Calculated properties

Crystal & Symmetry & System & Theory & Result \\
\hline
Li₂Nb₄O₁₁ & R3̄c & - & r2SCANh & computed E_g^dir 4.21 eV; computed E_gap with SO coupling 3.92 eV; calculated density 4.59 g/cm3; energy relative to the most stable decomposition products 47 meV per atom \\
Be₃Se₄Zn & P4̄3m & temperature: 300, mass of: Zn, mass: 9.0 & Boltzmann equation in r2SCAN, with Zn's mass set to 9 & orientation-averaged phonon thermal conductivity at 300 K from the Boltzmann transport equation using r²SCAN and a modified mass for one element 52.68 W/m·K; lattice thermal conductivity along the most conductive direction at 300 K (BTE, r2SCAN, atomic mass of one element changed) 52.68 W/m·K; lattice thermal conductivity along the least conductive direction at 300 K (BTE, r2SCAN, one element's atomic mass modified) 52.68 W/m·K; lattice thermal conductivity anisotropy κ_max/κ_min at 300 K with one element's mass changed (BTE, r2SCAN) 1.00; orientationally averaged lattice thermal conductivity κ_l at 300 K with monoisotopic elements and mass substitution on one species (Peierls–Boltzmann equation, r2SCAN) 78.73 W/m·K; average frequency-normalised phonon broadening at 300 K from Boltzmann transport in r2SCAN with a modified mass for one element 0.33 % \\